- β-Si3N4(0001) with Si-H and NH surface densities of 6.0 and 6.0 nm⁻², reaction Si-H* + BuSH → Si-SBu* + H2 (BuSH = butanethiol), 1.50 nm² cell: optB88-vdW//r2SCAN+rVV10 (remark: r2SCAN+rVV10 missed its lab check on barriers) ETS − EIS, with the adsorbed state as initial state (IS) 2.09 eV, ETS relative to the separated reactants 1.41 eV
- α-cristobalite SiO2(101) with 4.9 Q3 silanols (single Si-OH) per nm², reaction O-H* + SiCl4 → O-SiCl3* + HCl (first ligand exchange), 1.63 nm² cell: rev-vdW-DF2//r2SCAN+rVV10 (remark: r2SCAN+rVV10 missed its lab check on barriers) surface reaction barrier from the adsorbed reactant, E_act 0.86 eV, ETS relative to separated reactants 0.51 eV, Ea,rev (from adsorbed products) 1.34 eV, overall reaction barrier, maximum energy rise from any state to a subsequent state, including product desorption 0.86 eV
- Si(100)-(2×1), with one Cl on each dimer atom, etch step (*Si)2SiCl2 + Cl2(g) → (*Si)SiCl3 + *SiCl (Cl2 breaking the Si-Si back bond; once the site has reacted with 1 Cl2), 1.18 nm² cell: ωB97M-V//r2SCAN+rVV10 (remark: r2SCAN+rVV10 missed its lab check on barriers; a lower path may exist; includes the strain of a crowded layer) forward activation barrier starting from the adsorbed reactant 0.72 eV, transition state energy with respect to the separated reactants 0.51 eV, reverse reaction barrier 3.41 eV, overall energy barrier (largest energy rise from any state to any later state) 0.72 eV
- H-terminated Si(001)-(2×1) except at the reaction site, reaction GeH3* → GeH* + H2(g) (elimination from an adsorbed fragment; the group's H leaves with one of its own H atoms) at the two atoms of one dimer (Ge-GeH3 and Ge-H), 2.36 nm² cell: ωB97M-V//r2SCAN+rVV10 with a CCSD(T) cluster correction (remark: not checked against measurements; a lower path may exist) reaction barrier 2.00 eV, Ea,rev (from adsorbed products) 0.59 eV